compound & symmetry & functional & result \\
\hline
Sr4Bi2O & I4mm & r²SCAN shifted to the HSE06 gap with spin–orbit coupling & computed offset of the absorption onset above the band gap 0.21 eV; threshold energy for direct absorption of 10 per micrometer 1.83 eV; direct-transition absorption coefficient α(589 nm) 15 per μm; ideal solar cell efficiency η (thickness L = 0.5 μm, direct absorption) 24.5 % \\
Hf₄Ir₇Ge₆ & Im-3m & r²SCAN & bare intraband plasma frequency ħω_p 2.44 eV; energy of the lowest-lying plasmon 21.09 eV; fraction of incident sunlight absorbed by an opaque specimen 52 %; visible light transmittance of a 10 nm film 20 %; average interband ε₂ between 800 and 2500 nm 8.1 \\
Gd₃ScO & Pm-3m & r²SCAN & free-carrier plasma frequency 2.43 eV; root mean square (RMS) electron velocity on the Fermi surface 2.31 ×10⁵ m/s; ρλ 21.1 ×10⁻¹⁶ Ω m² \\
BaZnP & C2/m & r²SCAN+rVV10 & volume-normalized absorption cross section of a small nanosphere in water (400–700 nm) 8.9 μm²/μm³; volume-normalized absorption cross section of a small nanosphere in water (700–1350 nm) 3.2 μm²/μm³ \\
LaY₅Au₆ & Cmmm & r²SCAN & free-carrier plasma frequency 4.41 eV; root mean square (RMS) electron velocity on the Fermi surface 5.65 ×10⁵ m/s; ρλ 15.0 ×10⁻¹⁶ Ω m²; lowest free-carrier plasma energy 4.35 eV; ħω_p (max) 4.53 eV; figure of merit ρλ along the optimal transport axis 14.3 ×10⁻¹⁶ Ω m² \\
SrCaSe₂ & P4/mmm & r²SCAN+rVV10 & B/G ratio 1.49; longitudinal sound velocity vL 4.74 km s⁻¹; shear wave velocity 2.82 km s⁻¹; mean sound speed 3.12 km s⁻¹; θD 305 K; minimal lattice thermal conductivity (k_min) 0.62 W/(m·K) \\
SrInF₅ & C2/c & r²SCAN & hull distance 0.0 meV atom⁻¹; E_coh 4.68 eV per atom; ρ_calc 5.54 g/cm³ \\
MoIr₅ & Cmmm & r²SCAN & free-carrier plasma frequency 6.03 eV; root mean square (RMS) electron velocity on the Fermi surface 5.49 ×10⁵ m/s; ρλ 8.15 ×10⁻¹⁶ Ω m²; lowest free-carrier plasma energy 4.85 eV; ħω_p (max) 6.99 eV; figure of merit ρλ along the optimal transport axis 6.41 ×10⁻¹⁶ Ω m² \\